DFT results

tetragonal LaSn2Pb in P4/mmm, no. 123 | WC | theoretical electronic band gap 0.0 eV
C15 CaPt2, substitutional Au impurity at the Pt site, x_Au = 6.25% | PW91 | DOS near EF (about ±0.4 eV) 0.601 states/eV per atom
MgHfSi2O7 in C2, Au substituting for Mg, 1 in 4 | PBE | theoretical maximum gap around the Fermi energy 2.517 eV | theoretical E_LUMO − E_HOMO 0.653 eV
TaMoS3Se in P3m1, Bi substituting for S (site 1 of 3), 1 in 12 | PET-MAD-S 1.6 (machine-learned potential) (remark: doubtful: it includes the strain energy of another functional's geometry) | substitutional energy 2.7 eV
MgMnO3 in R-3, neutral Mg-on-Mn antisite, 40-atom cell | PBEsol (remark: doubtful: the moment doesn't fit the electron count, so bands are partly filled on this k-mesh) | theoretical maximum gap around the Fermi energy 1.304 eV | theoretical E_LUMO − E_HOMO 0.000 eV
orthorhombic SiGe in Pmma, no. 51, (001) facet, 22.4 Å film with H-terminated surfaces | SCAN | VBM depth below vacuum 4.7 eV
monoclinic MoReS4 in C2/m, no. 12, free-standing 2D crystal, 1-layer | PBE+D3(BJ) | ⟨dNN⟩ 2.391 Å | thickness between the outermost atoms 3.306 Å | cell parameter a 3.100 Å | lattice constant b 5.490 Å
beta-tin, (101) facet, 11.3 Å thin film | PET-OMAD-S (machine-learned potential) | surface formation energy 0.4 J/m2 [measured: Sn (I41/amd): mean surface energy 0.685 J/m² (at the melting point)]
monoclinic GaAlO3 in C2/m, no. 12 | SevenNet-0 (machine-learned potential) | enthalpy of formation -2.5 eV atom⁻¹
trigonal HfSSe in P3m1, no. 156, free-standing 2D crystal, 1-layer | optB88-vdW | electron affinity (EA) 5.2 eV
tetragonal rutile tin dioxide, (110) facet, 13.5 Å thin film | PBEsol | VBM depth below vacuum 7.6 eV [measured: SnO2 (P42/mnm): ionisation energy 8.6 eV]
trigonal aluminum antimonide (AlSb) in P3m1, no. 156, substitutional Ge impurity at the Al site, 1/18 substitution | PBEsol | theoretical E_LUMO − E_HOMO 0.000 eV
monoclinic SnSi4C5 in Cm, no. 8, neutral C vacancy (site 4 of 5), 30 atoms/cell | PBEsol (remark: doubtful: the moment doesn't fit the electron count, so bands are partly filled on this k-mesh) | theoretical maximum gap around the Fermi energy 0.914 eV | theoretical E_LUMO − E_HOMO 0.000 eV
hcp ruthenium in P63/mmc, no. 194, (10-10) facet, 4.6 Å thin film | LDA | work function φ 5.2 eV [measured: work function 4.6 eV (single crystal, (10-10) face, recommended from several methods)]
hexagonal ruthenium(III) bromide (RuBr3) in P63/mcm, no. 193, neutral Ru vacancy, 24-atom cell, Ru-rich growth conditions | PBE+D3(BJ) | defect formation enthalpy ΔHf 1.3 eV
chalcopyrite CuGaSe2 in I-42d, (110) surface, 13.8 Å film | r²SCAN | VBM depth below vacuum 5.2 eV
L10 iron platinum in P4/mmm, no. 123, (101) facet, 4.4 Å thin film | PBEsol | ⟨dNN⟩ 2.555 Å | slab thickness between the outermost nuclei 2.422 Å | shortest nearest-neighbor distance 2.555 Å
tetragonal PbSrTi2O6 in P4mm, no. 99, substitutional Na impurity at the Sr site, 1/4 substitution | PBE | substitutional energy 4.2 eV
monoclinic RuCoSi2 in P21, no. 4, neutral Co vacancy, 32-atom simulation cell, with respect to the elemental phases | PBEsol | defect formation enthalpy ΔHf 1.2 eV
monoclinic In3Sb3SeTe4S4 in Cm, no. 8 | PBE+D3 | In3Sb3SeTe8–In3Sb3SeS8 mixing energy (Cm endmembers as reference) 15.18 meV atom⁻¹
trigonal Mg4Sn3SiN8 in P3m1, no. 156 | PBE | highest Γ-point phonon frequency of the simulation cell 910.8 cm-1 | MgSiN2–MgSnN2 mixing energy (P3m1 endmembers as reference) -4.863 meV atom⁻¹
zirconium nickel tin half-Heusler, (110) facet, 8.6 Å thin film | PBEsol | work function φ 4.0 eV
trigonal PtNiCuAl2 in P3m1, no. 156, (11-20) facet, 4.1 Å thin film | PBEsol | surface formation energy 1.6 J/m2
tetragonal Co2NiSi6 in I4/mmm, no. 139 | PBE+rVV10L | DOS near EF (about ±0.4 eV) 0.250 states/eV per atom